DFT results

formula	system	method	remark	result
isolated Sr⁰–In⁰ atom pair	lowest-lying state found, unrestricted orbitals	scalar-relativistic Hartree-Fock	unlike r2SCAN's	2M_S at R = 1.1 Å 3; 2M_S at R = 1.2 Å 3; 2M_S at R = 1.3 Å 3; 2M_S at R = 1.4 Å 3; 2M_S at R = 1.5 Å 3
Si	zinc-zinc pair (Zn(Si)–Zn(Si)), charge +1, spin 1/2, about C2h symmetry, nucleus: Si with 3 Si at 2.34 to 2.36 Å and 1 Zn at 2.37 Å, with the most spin, mean of 2 alike	HSE06	probably depends on the cell's size; sensitive to the k-mesh; the isotropic part lacks core polarization	²⁹Si principal hyperfine coupling constant (smallest in magnitude) -15.9 MHz; ²⁹Si A-tensor principal component of second-largest magnitude -16.2 MHz; ²⁹Si HF tensor principal value A_ii (largest in magnitude) -61.6 MHz
gaseous GaCl2(OSiH3)⁺	doublet, cation of: dichloro(siloxo)gallium	ωB97X-D3(BJ)	-	min. Ga-Cl distance (centre to ligand) 2.051 Å; longest Ga(center)–Cl(ligand) distance 2.227 Å; d(Ga–O) 1.769 Å; chlorine–gallium–chlorine angle 123 °; Cl-Ga-O bond angle (min.) 101 °; θ_max(Cl–Ga–O) 136 °
α-cristobalite SiO2(101) surface with 4.9 single silanol groups per nm²	band of the torsion of CH3 bonded to N (3 modes per cell) at the reacting site before the step O-Hf(C5H5)(NMe2)2* → O-HfH(C5H5)(NMe2)* + MeN=CH2 (earlier: HfCp(NMe2)3 binds at O-H and loses NMe2 as HNMe2), cell area 1.6 nm²	rev-vdW-DF2	not checked against measurements; less sure, as it couples to atoms that were held	out-of-plane IR intensity per cell 8.4 km/mol
α-Ga2O3	tantalum on the gallium site	DD-RSH-CAM	a further charge may be stable	most positive stable charge state 2 e; minimum stable charge state 0.00 e
H interstitial in amorphous In-Zn-O (In:Zn = 1:3)	structure 3, 153 atoms per cell	HSE06	a learned potential made the glass; the activation energy is too high, to judge by measurements	macroscopic migration barrier, highest saddle on the easiest long-range path minus deepest-site energy, q = +1 1.53 eV
non-crystalline HfO2 with 6.7 surface OH groups per square nanometer	reaction [I]* + HfCp(NMe2)3 → NMe2* + [I]Hf(C5H5)(NMe2)2 (HfCp(NMe2)3 = (cyclopentadienyl)tris(dimethylamido)hafnium) at a full inhibitor layer of iodoethane (bound by EtI → C2H5* + I*; 1.7 per nm²), less one molecule per cell,, supercell area 1.19 nm², p_gas = 10 Pa	transition-state theory on rev-vdW-DF2//r²SCAN+rVV10	not checked against measurements; in the adsorbed product the ligand only bridges to the surface; one patch of a glass that a learned potential made; other bonds change too; with estimated vibrations	common logarithm of the net per-site reaction rate in s⁻¹ at 150 °C, competition from other reactions ignored -9.6; common logarithm of the net per-site reaction rate in s⁻¹ at 250 °C, competition from other reactions ignored -8.5; common logarithm of the net per-site reaction rate in s⁻¹ at 350 °C, competition from other reactions ignored -7.7
dissociative electron capture by gaseous CF3CHF to form the CF3⁻ anion and neutral CHF	parent molecule: 1,2,2,2-tetrafluoroethyl radical	B2GP-PLYP-D3(BJ)//ωB97X-D3(BJ)	not checked against measurements	E_th (thermochemical, 0 K) 2.25 eV